Simulation summary

When the reaction Co(tmeda)Cl2* → Co(CH3N(CH2)CH2CH2N(CH3)CH3)Cl2* + H* on Al/Co-terminated CoAl(110) (tmeda: tetramethylethylenediamine) is calculated with harmonic transition-state theory on RPBE//rev-vdW-DF2 (remark: may include the slab's own magnetism), the log10 of the forward rate constant in s⁻¹ (200 °C) is -1.2, the log10 of the forward rate constant in s⁻¹ (300 °C) is 1.0 and the log10 of the forward rate constant in s⁻¹ (400 °C) is 2.5.

When Si(OEt)4 adsorbed on bare C54-TiSi2(001) (molecular adsorption, coverage 0.64 nm⁻²) is calculated with rev-vdW-DF2 (remark: not checked against measurements; the thin slab distorts; the surface is metastable, as it has a lower form), the adsorption energy (negative if bound) is -2.03 eV.

We ran ωB97M-V//ωB97X-D3(BJ) on gaseous GeH2(py) (name: dihydrido(pyridine)germanium) and found that its C 2p share of the extra electron's orbital in the relaxed anion is 72 %, its N 2p share of the extra electron's orbital in the relaxed anion is 24 % and its root-mean-square radius of the extra electron's orbital in the relaxed anion is 2.0 Å.

We ran RPBE//r2SCAN+rVV10 on the reaction H* + H* → H2(g) (recombinative desorption) at an adatom and the nearest rest atom (Si-H and Ge-H) on otherwise clean Si(111)-2×2 with adatoms (in-plane supercell area 1.54 nm²) (remark: r2SCAN+rVV10 missed its lab check on barriers) and found that its activation barrier is 1.93 eV and its reverse barrier (from the adsorbed products) is 1.02 eV.

We ran LC-ωPBE-D3(BJ)/SMD//B3LYP-D4 on the aqueous cleavage of the Si-Ge bond of SiH2(GeH3)-GeH3 (a cluster model of SiGe) by two HF (3 further explicit waters, etchant at 1 mol/L, its parts already together, direct path with no adduct) (remark: this method missed its lab check) and found that its Gibbs energy of the reactant complex relative to the separated reactants (25 °C) is 27.7 kJ/mol, its Gibbs energy of the transition state relative to the separated reactants (Si-F forms, Si-Ge breaks and 5 H transfers, 25 °C) is 123.8 kJ/mol and its Gibbs energy of the product complex relative to the separated reactants (25 °C) is -23.3 kJ/mol.

We ran r2SCAN+SOC on shandite (Ni₃Pb₂S₂) (r²SCAN geometry) and found that its product ρλ of resistivity and mean free path (constant mean free path, along a) is 30.4 ×10⁻¹⁶ Ω m², its product ρλ of resistivity and mean free path (constant mean free path, along c) is 41.3 ×10⁻¹⁶ Ω m² and its product ρλ of resistivity and mean free path (constant mean free path, from the conductivity's mean over directions) is 33.3 ×10⁻¹⁶ Ω m².

We ran r2SCAN + T-matrix and Boltzmann transport on an O(C) center in 3C-SiC in F-43m, no. 216 (+2 charge state, 1 × 10²⁰ defects per cm³, excluding phonon scattering by free carriers) (remark: this method missed its lab check on dopants that give free carriers; the defect's scattering is probably a little low; may not be converged in the phonon mesh) and found that its reduction of the lattice thermal conductivity at 300 K is 42 % and its added thermal resistivity at 300 K is 1.4 m K/kW.

When the band of the antisymmetric Si-N stretch of NH bonded to two Si (one mode per cell) at the reacting site after the step N-H* + SiMe3(NMe2) → N-SiMe2(NMe2)* + CH4 on β-Si3N4(0001) with 6.0 NH2 and 6.0 NH per nm² (1.5 nm² cell) is calculated with r2SCAN+rVV10 (remark: such values missed their lab check in r2SCAN+rVV10; the product may have lower forms), the harmonic wavenumber is 987 cm-1.

When P on O's site in α-Al2O3 in R-3c (net spin 1 μB at charge 0 and 0 μB at charge -1) is calculated with DD-r2SCAN (remark: such values missed their lab check), the relaxation energy (charge 0, from the geometry of charge -1) is 1.23 eV, the Huang Rhys factor (charge 0, from the geometry of charge -1) is 16, the effective phonon energy (charge 0, along the 0/-1 configuration coordinate) is 66 meV, the relaxation energy (charge -1, from the geometry of charge 0) is 1.25 eV, the Huang Rhys factor (charge -1, from the geometry of charge 0) is 16 and the effective phonon energy (charge -1, along the 0/-1 configuration coordinate) is 67 meV.

We ran rev-vdW-DF2 on AlH(N(CH₃)₃)* → Al(N(CH₃)₃)* + H* on Ir(111) (remark: this method missed its lab check; a bond is so stretched that an adsorbate may be little more than its pieces) and found that its activation barrier from the adsorbed reactant is 0.14 eV.

We ran rev-vdW-DF2 on r2SCAN+rVV10 geometries on one Ta atom on free-standing pristine monolayer 1T-PtSe2 (remark: the same calculation in r2SCAN+rVV10 missed its lab check; may not be converged) and found that its binding energy (at its deepest site, against the free atom, positive if bound) is 7.39 eV and its energy relative to the free atom (at the transition state for passing through) is -6.28 eV.

We ran rev-vdW-DF2 on the reaction TiBr* → Ti* + Br* on Si-terminated TiSi(210) (axes b < c < a) and found that its Ti-Br distance in the transition state (breaking bond) is 5.14 Å, its magnitude of the transition state's imaginary frequency (rigid slab) is 22 cm-1, its net Bader charge on the adsorbate in the transition state is 0.11 e and its zero-point correction to the forward barrier is -0.01 eV.

When the fragmentation of an isolated FeF(CO)₂ molecule into FeF(CO)⁻ and CO upon electron attachment is calculated with CCSD(T)//ωB97X-D3(BJ) (remark: not checked against measurements; a ground state's spin is unsure; spin-contaminated), the thermochemical threshold energy at 0 K is -0.81 eV.

When a surface Co atom (bonded to H and 9 Co, and to Si of the adsorbate; 0.1 Å above the adsorbate-free surface's top heavy atom; one of 2 alike) beside reacted SiH2Cl2 (split into Cl2Si (on Co) and 2 × H (on Co)) on bare Co(0001) (coverage 1.19 per nm²) is calculated with RPBE ΔSCF on r2SCAN+rVV10 geometries (remark: its lab check passed, but had no case like this; other products may be lower; about the mean of a spin-split line), the core-level Co 2p3/2 binding-energy shift (relative to the substrate's own line) is 0.04 eV.

When a Ru atom (bonded to 4 C, and to 4 Mo of the surface) of intact adsorbed RuCp2 on Mo(110) (clean surface) (adsorbate coverage of 0.89 per nm²) is calculated with r2SCAN ΔSCF on r2SCAN+rVV10 geometries (remark: its lab check passed, but had no case like this; partly dissociated, with a bond stretched by over 18%; its calibration, in a metal, may not carry over; less sure for a transition metal in a compound), the core-level Ru 3d5/2 binding energy (from the Fermi level, calibrated to one measured line) is 279.50 eV.

We ran ωB97X-D3(BJ) on the abstraction reaction RuCl₄ + SiCl₃ → RuCl₃ + SiCl₄ in the gas phase and found that its Hirshfeld charge on the Ru in the first product is 0.49 e, its Si-Cl distance (new bond in the second product) is 2.02 Å, its Si-Cl Mayer bond order (new bond in the second product) is 1.25 and its Hirshfeld charge on the Si in the second product is 0.34 e.

When an O atom (bonded to 3 In and 1 Ga; 3.98 Å from the defect) at interstitial H (charge -1; as H on metal; nearest metals In at 1.9 Å, In at 2.0 Å, Ga at 3.0 Å, In at 3.1 Å and In at 3.4 Å) in amorphous In-Ga-O with In:Ga = 3:1 is calculated with r²SCAN (remark: not checked against measurements; a learned potential made the glass; usually not the lowest form at this charge; includes a lasting rearrangement of the glass; without the cell's charged background, about 0.2 eV higher per unit of positive charge; with the core hole its sign may differ), the initial-state O 1s binding-energy shift (relative to its element's mean in the defect-free film) is 0.21 eV and the initial-state O 1s binding-energy shift (relative to the same atom without the defect) is 0.01 eV.

We ran ωB97M-V/SMD//B3LYP-D4 on the Si–H cleavage reaction of SiHF₂-H with HF₂⁻ in water (3 extra explicit H2O, [etchant] = 1 M, associative pathway) (remark: this method missed its lab check) and found that its gas-phase electronic part of the Gibbs energy barrier at 25 °C is 90.6 kJ/mol, its continuum solvation part of the Gibbs energy barrier at 25 °C is -55.0 kJ/mol, its zero-point part of the Gibbs energy barrier at 25 °C is -1.8 kJ/mol, its thermal enthalpy part of the Gibbs energy barrier at 25 °C is -4.7 kJ/mol and its entropic (-TΔS) part of the Gibbs energy barrier at 25 °C is 11.4 kJ/mol.

We ran LDA on La-substituted ZrO₂ in the tetragonal P42/nmc structure (6.25% of cation sites, filled layer by layer in adjacent planes normal to the polar phase's c axis) with charge-balancing vacancies on 1.56% of the O sublattice (fully relaxed Zr₃₀La₂O₆₃ supercell) (remark: the same calculation in r2SCAN+rVV10 missed its lab check) and found that its energy relative to the polar Pca21 phase is -21.6 meV per formula unit.

When the reaction CH3NH* → CH2NH* + H* on Si-terminated NiSi2(111) is calculated with harmonic transition-state theory on optB88-vdW//rev-vdW-DF2 (remark: the same calculation in rev-vdW-DF2 missed its lab check on barriers), the log10 of the forward rate constant in s⁻¹ (200 °C) is 1.9, the log10 of the forward rate constant in s⁻¹ (300 °C) is 3.6, the log10 of the forward rate constant in s⁻¹ (400 °C) is 4.8 and the log10 of the backward rate constant in s⁻¹ (300 °C, per site at unit coverages) is 9.2.

When reacted SiMe2Cl2 (split into C2H6ClSi (on Co) and Cl (on Co and Si)) on uncovered (111) face of CoSi₂ with a terminal silicon–cobalt–silicon trilayer (adsorbate coverage of 0.91 per nm²) is calculated with r2SCAN on r2SCAN+rVV10 geometries (remark: other products may be lower), the work function with the adsorbate is 5.13 eV.

When the gas-phase dissociative electron attachment e⁻ + MgCp(NCO) → Mg(NCO) + Cp⁻ is calculated with PBE0-D3(BJ)//ωB97X-D3(BJ) (remark: not checked against measurements), the thermochemical threshold energy at 0 K is 1.75 eV.

We ran DD-r2SCAN on a Vac(O)-Sn(Ga) pair in InGaZnO₄ in P2/m, no. 10 (cation-ordered structure, lowest-energy configuration for each charge state) (remark: the pair may not be bound; not checked against measurements) and found that its relaxation volume (charge +3, Fermi level at the valence band top) is 19.9 Å³, its relaxation volume (charge +3, Fermi level at the conduction band bottom) is 30.9 Å³, its slope of the formation energy with tensile biaxial strain in the (001) plane (charge +3, Fermi level at the valence band top) is 110 meV/% and its slope of the formation energy with tensile strain under uniaxial stress along [100] (charge +3, Fermi level at the valence band top) is -15 meV/%.

We ran HSE06 ΔSCF on r2SCAN+rVV10 geometries on a surface Zr atom (bonded to 7 O and H, and to Si of the adsorbate; 1.2 Å below the adsorbate-free surface's top heavy atom) beside reacted SiH2I2 (split into SiH2 (on O and Zr), I (on Zr) and I (with no bond to the surface)) on ZrO₂(-111) (monoclinic, hydroxylated, bridging OH at 4.5 nm⁻²) (adsorbate coverage of 0.75 per nm²) (remark: its lab check passed, but had no case like this; its calibration, in a metal, may not carry over; other products may be lower; less sure, as electrons probably drifted into a level that the hole pulls down; less sure for a transition metal in a compound) and found that its core-level Zr 3d5/2 binding energy (from the vacuum level of the adsorbate-free surface, calibrated to one measured line) is 186.44 eV.